First-principles data

InSe (indium monoselenide) [Pnnm, #58] / r²SCAN+D4 / static dielectric constant: 17.2 [experimental value: InSe (phase not stated): static permittivity = 10.6]
Sr3Sc4O9 [R-3m] / SevenNet-0 (machine-learned potential) / bulk elastic modulus: 121 GPa
Mg2SnSiP4 [I-4, #82] / AK13 / harmonic average of the effective mass of holes over crystal directions: 0.595 m_0
NaTaN2 [R-3m, #166] / DFT-PBEsol / shear modulus (VRH average): 101.4 GPa / modulus of elasticity (Hill average): 246.1 GPa / c11: 429.3 GPa / c12: 83.37 GPa / c13: 39.44 GPa